DFT results

Crystal, Space group, System, Method, Remark, Result
La/Ta co-doped tetragonal Hf₀.₅Zr₀.₅O₂ (P42/nmc) with 3.12% La and 3.12% Ta on the cation sites, -, "σ = 0, single SQS configuration, Hf₁₅Zr₁₅LaTaO₆₄", r2SCAN+rVV10, -, density 8.312 g/cm^3; effective polar optical phonon frequency 169 cm-1
"polar orthorhombic (Pca21) ZrO2 with La on 12.5% of the cation sites, Ge on 6.25% of the cation sites and compensating vacancies on 3.12% of the O sites", -, "stress-free, one quasi-random Zr26La4Ge2O62 cell", r2SCAN+rVV10, the polar phase is strongly distorted; a more distorted form of the stress-free polar phase is lower, density 5.973 g/cm^3; effective polar optical phonon frequency 276 cm-1
"tetragonal (P42/nmc) HfO2 with Y on 12.5% of the cation sites and compensating vacancies on 3.12% of the O sites, with the dopants clustered on neighbouring sites", -, Hf₂₈Y₄O₆₂ cell at its equilibrium lattice parameters, r2SCAN+rVV10, -, density 9.871 g/cm^3
"(Ca, Zr)-codoped w-AlN with Ca on 8.33% and Zr on 8.33% of cation sites", -, "σ = 0, single SQS configuration, Al₄₀Ca₄Zr₄N₄₈", r2SCAN+rVV10, -, density 3.505 g/cm^3; effective IR-active phonon frequency for E ⊥ c 611 cm-1; effective polar phonon frequency along c 534 cm-1
Ni-doped monoclinic HfO₂ (P21/c) with Ni on 6.25% of cation sites and charge-compensating vacancies on 3.12% of O sites, -, "σ = 0, single SQS configuration, Hf₃₀Ni₂O₆₂", r2SCAN+rVV10, -, density 9.819 g/cm^3; effective polar optical phonon frequency 347 cm-1
"AlN (wurtzite, P6_3mc)", -, "(0001)-oriented film, -1% biaxial strain", r2SCAN+rVV10, -, density 3.330 g/cm^3; effective IR-active phonon frequency for E ⊥ c 697 cm-1; effective polar phonon frequency along c 637 cm-1
tetragonal Hf₀.₅Zr₀.₅O₂ (P42/nmc), -, "-1% biaxial strain relative to the polar phase's (111) plane, lowest-energy orientation for this phase, one Hf₁₆Zr₁₆O₆₄ SQS cell", r2SCAN+rVV10, -, density 8.371 g/cm^3; effective polar optical phonon frequency 164 cm-1
solid Ti(C5H4Me)2Cl2, -, "molecular crystal, space group Pnma, 4 formula units per primitive cell, hypothetical packing copied from the Hf analogue", rev-vdW-DF2, -, "density 1.591 g/cm^3; smallest of the lattice parameters a, b and c 6.425 Å; intermediate unit cell dimension 12.087 Å; maximum lattice parameter, max(a, b, c) 14.894 Å"
"w-GaN:(Zn,O) with Zn substituting 4.17% of cations and O substituting 4.17% of anions", -, "σ = 0, single SQS configuration, Ga₄₆Zn₂N₄₆O₂", r2SCAN+rVV10, -, density 6.127 g/cm^3; effective IR-active phonon frequency for E ⊥ c 545 cm-1; effective polar phonon frequency along c 523 cm-1
monoclinic (P21/c) Hf0.5Zr0.5O2 with Al on 6.25% of the cation sites and compensating vacancies on 1.56% of the O sites, -, "clamped to the polar phase's (111) plane at -2% biaxial strain, in its own lowest orientation, one quasi-random Hf15Zr15Al2O63 cell", r2SCAN+rVV10, the monoclinic phase is strongly distorted, density 7.774 g/cm^3; effective polar optical phonon frequency 311 cm-1
solid Hf(C8H11)2Cl2 (C8H11 has SMILES Cc1c[c-](C)cc1C), -, "molecular crystal, C2/c symmetry, primitive-cell Z = 2, hypothetical structure with the Zr analogue as template", rev-vdW-DF2, -, density 2.010 g/cm^3; unique-axis lattice constant 6.632 Å
solid Ga2(tBu)2(NEtMe)2Cl2, -, "molecular crystal, P4̄21c symmetry, primitive-cell Z = 4, hypothetical structure with the Al analogue as template", rev-vdW-DF2, -, density 1.417 g/cm^3; lattice constant a 11.980 Å; lattice constant c 14.395 Å
monoclinic (P21/c) ZrO₂ where La occupies 6.25% of the cation sites and F occupies 3.12% of the anion sites, -, "σ = 0, single SQS configuration, Zr₃₀La₂O₆₂F₂", r2SCAN+rVV10, -, density 5.858 g/cm^3; effective polar optical phonon frequency 334 cm-1
Y-doped tetragonal (P42/nmc) Hf₀.₅Zr₀.₅O₂ with Y on 6.25% of cation sites and compensating vacancies on 1.56% of O sites, -, "+2% biaxial strain relative to the polar phase's (001) plane, lowest-energy orientation for this phase, one Hf₁₅Zr₁₅Y₂O₆₃ SQS cell", r2SCAN+rVV10, "the tetragonal cell is distorted, and is tetragonal only on average", density 7.707 g/cm^3; effective polar optical phonon frequency 343 cm-1
solid Al(C7H9O2)3 (C7H9O2 has SMILES CC(=O)C1=C([O-])CCC1), -, "molecular crystal, space group P21/c, 4 formula units per primitive cell", rev-vdW-DF2, -, density 1.429 g/cm^3; unique-axis lattice constant 15.445 Å
P21/c-phase Hf₀.₅Zr₀.₅O₂ with an uncompensated oxygen-vacancy concentration of 6.25% of oxygen sites, -, "σ = 0, single SQS configuration, Hf₁₆Zr₁₆O₆₀", r2SCAN+rVV10, -, density 7.992 g/cm^3; effective polar optical phonon frequency 354 cm-1
"(Mg, Ti)-codoped w-AlN with Mg on 16.7% and Ti on 16.7% of cation sites", -, "σ = 0, single SQS configuration, Al₃₂Mg₈Ti₈N₄₈", r2SCAN+rVV10, -, density 3.324 g/cm^3; effective IR-active phonon frequency for E ⊥ c 627 cm-1; effective polar phonon frequency along c 549 cm-1
iridium, Fm3̄m, "C atoms dispersed at random in the lattice interstices, concentration of 5.8 per 100 host sites", PBEsol, -, density 22.0 g/cm^3; (V − V_perfect)/V_perfect at equal number of lattice sites (uncertainty ≥ 0.5 pp) 3.3 %
HfSi2, Cmcm, "antisite disorder, long-range order parameter 0.76, where 1 is ordered and 0 random", PBEsol, the lattice partly rebuilt itself on relaxing, density 7.95 g/cm^3; (V − V_perfect)/V_perfect at equal number of lattice sites (uncertainty ≥ 0.5 pp) 2.8 %
solid Ca(C9H10BN6)2 (C9H10BN6 has SMILES c1cnn([BH-](n2cccn2)n2cccn2)c1), -, "molecular crystal, P21/c symmetry, primitive-cell Z = 4, hypothetical structure with the Sr analogue as template", rev-vdW-DF2, -, density 1.371 g/cm^3; unique-axis lattice constant 14.785 Å
solid Al(py)Cl3, -, "molecular crystal, P21/c symmetry, primitive-cell Z = 4, hypothetical structure with the Ga analogue as template", rev-vdW-DF2, -, density 1.602 g/cm^3; unique-axis lattice constant 15.833 Å
"(Zn, Ge)-codoped w-GaN with Zn on 4.17% and Ge on 4.17% of cation sites", -, "σ = 0, single SQS configuration, Ga₄₄Zn₂Ge₂N₄₈", r2SCAN+rVV10, -, density 6.140 g/cm^3; effective IR-active phonon frequency for E ⊥ c 552 cm-1; effective polar phonon frequency along c 530 cm-1
solid Al2(C6H9F3NO)2(Me)4 (C6H9F3NO has SMILES CC(C)(C)N=C([O-])C(F)(F)F), -, "molecular crystal, P21/c, Z = 2 (primitive cell), ordered model of the disordered structure", rev-vdW-DF2, -, density 1.367 g/cm^3; unique-axis lattice constant 15.325 Å
"Pca2₁ Hf₀.₅Zr₀.₅O₂ with 3.12% Mg on cation sites, compensated by vacancies on 1.56% of O sites", -, "(111) film, in-plane biaxial strain +3%, a single quasi-random Zr₁₆Hf₁₅MgO₆₃ configuration", r2SCAN+rVV10, -, density 7.748 g/cm^3; effective polar optical phonon frequency 265 cm-1